Calculated properties

Within r²SCAN+rVV10, one CO molecule in hydrogenated amorphous SiCN with 39 atomic percent hydrogen (simulated as Si₃₆N₂₂C₂₈H₅₄) (static geometry at the minimum-energy site of one simulation cell, centre 2.79 Å from the closest atom of the guest-free glass, closest contact C···H = 2.69 Å) (remark: the glass is a bond-switching model; for the intact gas, which may also react with the glass) is found to have a net Bader charge on the molecule of -0.02 e, a bond length r of the molecule of 1.137 Å, a max. glass-atom displacement of 0.05 Å and a host strain energy of 0.00 eV.
Within HSE06, the vacancy-N pair (v_O–N_O) in monoclinic O₂Zr (charge 0, spin 1/2, on the O site with 4 Zr at a mean 2.21 Å and the O site with 3 Zr at a mean 2.09 Å, about C1 symmetry, nucleus: Zr with 5 O at 2.06 to 2.29 Å and 1 N at 2.09 Å, 3.48 Å from the atom with the most spin) is found to have a net spin within the atom's Voronoi cell of 0.187 electrons, a l = 0 projected spin population in the atom's PAW sphere of 0.012 electrons, a p-orbital spin population in the atom's PAW sphere of 0.004 electrons, a N_d↑ − N_d↓ in the atom's PAW sphere of 0.076 electrons and a f component of the site's PAW-sphere spin magnetisation of 0.001 electrons.
the dissociation of Ta(CH₃)₃Cl₂* into Ta(CH₃)₃Cl* and Cl* on N-terminated ε-TaN(10-11) was studied in optB88-vdW//rev-vdW-DF2 (remark: this method puts whole depositions too far uphill), where its Δ_rE for separately adsorbed species equals -1.36 eV.
a vacuum-separated Hf₀.₅Zr₀.₅O₂ (011) slab containing 8 cation planes and constructed from the non-centrosymmetric orthorhombic structure (space group Pca2_1) (P ∥ c, alternating Hf/Zr planes, 2 × (OH⁻ on the P+ face, H⁺ on the P− face) adsorbed per 37 Å²) was studied in PBEsol on r²SCAN+rVV10 geometries (remark: not checked against measurements), where its parent-crystal ΔE vs. bulk monoclinic (P21/c) equals 55.2 meV per cation.
Within r²SCAN+rVV10, P42/nmc HfO₂ containing 1.56% uncompensated V_O per O site (variable-cell relaxation to zero stress, Hf₃₂O₆₃ supercell) (remark: not checked against measurements) is found to have an orientationally averaged ε_∞ of 4.92.
Within HSE06 on r²SCAN+rVV10 geometries, Nd in place of Hf at the 180° domain wall on (010) in polar orthorhombic (Pca21) Hf0.5Zr0.5O2 (with the tetragonal pattern reversed and the polar layers in register, which is locally Pbca, cations ordered in planes that alternate along c, charge -1, defect at (0, 0, 0) of the non-polar parent's cell, one defect per 53 Å² of wall, wall moving with oxygen crossing the cation plane) (remark: not checked against measurements; uncorrected for its images' field, which can attract the wall) is found to have a migration barrier for the domain-wall step through the defect, easier direction of 0.915 eV, a barrier to the wall stepping through the defect in the less favourable direction of 0.974 eV, a largest overall uphill energy for the domain wall to get past the defect, easier of the two directions of 0.931 eV and an overall DW propagation barrier across the defect site (harder direction) of 1.001 eV.
a free-standing (-111) film of 6 cation layers cut from monoclinic (P21/c) HfO2 (bare, doped with 2 Dy for Hf and 1 O vacancy per 44 Å² cell, dopants in the second cation layer) was studied in PBEsol on r²SCAN+rVV10 geometries (remark: not checked against measurements), where its solution energy (taking up bixbyite Dy2O3 and giving off monoclinic HfO2) equals 0.431 eV per Dy and its ΔE_vac(doped) − ΔE_vac(undoped) with ΔE_vac taken as dopant-side face minus far face equals -0.08 eV.
The reaction C6H11O* + H2 → C6H12O + H* at a full inhibitor layer of 3-hexyne (bound by hexyne + H* → C6H11*; 2.8 per nm²) on Cu₂O(100) surface bearing 5.6 bridging OH groups per nm², representing the native oxide of copper (1.43 nm² surface unit cell) was studied in r²SCAN+rVV10 (remark: this method missed its lab check on layers' densities and losses), where its ΔE_r for non-interacting reactants going to non-interacting products equals 0.70 eV.
Within RPBE, the Σ41 (910)[001] symmetric tilt grain boundary in bcc Ta (remark: not checked against measurements; a lower structure may exist) is found to have a separation energy of 3.86 J/m^2.
Within PBEsol on HSE06 geometries, the N-N pair (N_O–N_O) in alpha-Al₂O₃ in #167 (charge -1, spin 1/2, about C1 symmetry, nucleus: O with 4 Al at 1.86 to 1.99 Å, 2.74 Å from the atom with the most spin) is found to have a ¹⁷O isotropic hyperfine coupling constant of -8.88 MHz, a ¹⁷O dipolar hyperfine coupling T (A∥ = a_iso + 2T) of -4.26 MHz, an e²qQ/h for ¹⁷O of 2.23 MHz and a net spin within the atom's Voronoi cell of 0.027 electrons.
Within PBE0-D3(BJ)//ωB97X-D3(BJ), electron-impact ion-pair formation from gas-phase GeF₃(NH₂) producing GeF₃⁻ and NH₂⁺ (remark: not checked against measurements) is found to have a thermochemical threshold at 0 K of 11.17 eV.
Magnesium replacing gallium at the prismatic stacking fault on the (11-20) plane in GaN in #186 (shift vector 1/2[1-101], supercell charge -1) was studied in HSE06 on r²SCAN geometries (remark: not checked against measurements), where its ΔE_seg (site adjacent to the fault plane, nearest position, negative = segregation favored) equals -0.135 eV.
Within B2GP-PLYP-D3(BJ)//ωB97X-D3(BJ), the electron-attachment-induced cleavage of vapor-phase GaH₂(OH) into neutral GaH(OH) and the atomic hydrogen anion (remark: not checked against measurements) is found to have a thermochemical threshold at 0 K of 2.77 eV.
An inhibitor layer of phenylphosphonic acid (bound by PhPO3H2 → PC6H6O3* + ½ H2) on bare W(110) (1.48 nm² cell) was studied in r²SCAN+rVV10 (remark: this method missed its lab check on layers' densities and losses), where its reaction energy per added molecule from 0 to 0.7 per nm² equals -5.32 eV, its reaction energy per added molecule from 0.7 to 1.3 per nm² equals -5.49 eV, its reaction energy per added molecule from 1.3 to 2 per nm² equals -4.97 eV and its reaction energy per added molecule from 2 to 2.7 per nm² equals -1.76 eV.
rutile-structured TiO₂ ((111) film, -0.5% epitaxial strain, C2/m structure) was studied in r²SCAN+rVV10 (remark: not checked against measurements), where its mean titanium–ligand distance equals 1.951 Å, its shortest Ti–ligand distance equals 1.941 Å, its effective CN of Ti atoms equals 6, its Δr_max(Ti) from the ideal site equals 0.00 Å and its Δr_max(O) from the ideal site equals 0.01 Å.
Within harmonic transition-state theory on optB88-vdW//rev-vdW-DF2, the reaction C₂H₄* + O* → CH₂CH* + OH* on the Ir(111) surface (remark: the same calculation in rev-vdW-DF2 missed its lab check on barriers) is found to have a log10(k_f/s⁻¹) at 200 °C, per site at unit coverages of 0.2, a log10(k_f/s⁻¹) at 300 °C, per site at unit coverages of 2.4, a log10(k_f/s⁻¹) at 400 °C, per site at unit coverages of 4.0 and a base-10 logarithm of the per-site reverse rate constant in s⁻¹ at 300 °C and unit coverages of 3.8.